Calculated properties

Within DFT (r2SCAN), trigonal AlMg$_{2}$La$_{3}$ (P$\bar{3}$m1) is found to have an enthalpy of formation of -0.21 eV/atom. Within DFT (r2SCAN), orthorhombic CrLi$_{2}$KH$_{6}$ (Pnnm) is found to have an enthalpy of formation of -0.28 eV/atom. K(UO2)2(C2O4)2(OH)·2H2O (P21/m) was studied in r2SCAN+U, where its enthalpy of formation equals -1.87 eV/atom. Within DFT (r2SCAN), orthorhombic IrCa$_{2}$Si (Amm2) is found to have an enthalpy of formation of -0.64 eV/atom. Within r2SCAN+rVV10, CdMnAl4Se8 (P-4) is found to have an enthalpy of formation of -0.97 eV/atom. full-Heusler SnNbNi$_{2}$ was studied in DFT (r2SCAN), where its enthalpy of formation equals -0.20 eV/atom. Within r2SCAN+rVV10, rhombohedral PtMn$_{3}$Te$_{8}$ (R$\bar{3}$m) is found to have an enthalpy of formation of -0.38 eV/atom. Within r2SCAN+rVV10, monoclinic U$_{3}$Sr$_{2}$S$_{8}$ (C2/m) is found to have an enthalpy of formation of -1.95 eV/atom. Within DFT (r2SCAN), trigonal Sn$_{2}$Ag$_{2}$YLa (P3m1) is found to have an enthalpy of formation of -0.69 eV/atom. Within DFT (r2SCAN), orthorhombic RhCoP (Pnma) is found to have an enthalpy of formation of -0.58 eV/atom. tetragonal Bi$_{2}$IrHf$_{4}$ (I4/mcm) was studied in DFT (r2SCAN), where its enthalpy of formation equals -0.51 eV/atom. cubic NpCdRa$_{2}$O$_{6}$ (Fm$\bar{3}$m) was studied in DFT (r2SCAN), where its enthalpy of formation equals -2.83 eV/atom. Within r2SCAN+rVV10, tetragonal AgBa$_{2}$Te$_{4}$ (P$\bar{4}$m2) is found to have an enthalpy of formation of -1.23 eV/atom. rhombohedral InAg$_{3}$F$_{6}$ (R$\bar{3}$c) was studied in DFT (r2SCAN), where its enthalpy of formation equals -1.80 eV/atom. Within r2SCAN+rVV10, monoclinic AcCeRb$_{2}$Te$_{4}$ (P2/m) is found to have an enthalpy of formation of -1.71 eV/atom. Within DFT (r2SCAN), SrRuRh2Ga4 (R-3m) is found to have an enthalpy of formation of -0.59 eV/atom.